Computed values

Task: estimate the PET-MAD-S 1.6 (machine-learned potential) result for trigonal FrAu₃S₂ (P-3m1) (remark: without LO-TO splitting).
Answer: top zone-centre optical mode 331 cm^-1

Q: What does HSE06 give for M'-GdTaO₄ ((001) biaxial strain, ε = +2%) (remark: without LO-TO splitting)?
A: The top zone-centre optical mode is 804 cm^-1.